2H-aluminum nitride, oxygen–carbon complex (O_N–C_N), charge -1, spin 1/2, about Cs symmetry, nucleus: Al with 3 N at 1.90 to 1.95 Å and 1 O at 2.02 Å, with the most spin, mean of 2 alike; r2SCAN on HSE06 geometries (remark: this charge is never the stable one); ²⁷Al C_Q 8.39 MHz; spin-up minus spin-down electron count in the atom's Voronoi cell 0.208 electrons
sapphire (aluminum oxide), fluorine–carbon complex (F_O–C_Al), charge +1, spin 1/2, about C1 symmetry, nucleus: Al with 6 O at 1.76 to 2.17 Å, 3.14 Å from the atom with the most spin; hybrid DFT (HSE06); ²⁷Al C_Q 7.50 MHz; electric field gradient asymmetry parameter 0.86; spin-up minus spin-down electron count in the atom's Voronoi cell 0.007 electrons; l = 0 projected spin population in the atom's PAW sphere 0.001 electrons; p contribution to the site's PAW-sphere spin magnetisation 0.002 electrons; integrated d spin density inside the atomic PAW sphere 0.001 electrons